{"formula": "KPb2Cl5", "sg": "P2_1/c", "xc": "r2SCAN0", "remark": "it relaxed far from the starting structure", "formation energy [eV/atom]": -1.63}
{"formula": "L12 UAl3", "xc": "rVV10", "spin moment of U [μB]": 2.05}
{"formula": "InVO4", "sg": "Cmcm", "xc": "r2SCAN+rVV10", "cohesive energy [eV per atom]": 5.48}
{"formula": "chalcopyrite ZnSnAs2", "xc": "AM05", "lattice constant a [Å]": 5.852, "lattice constant c [Å]": 11.759, "observed": "a = 5.851, c = 11.704 Å (chalcopyrite, 298 K)"}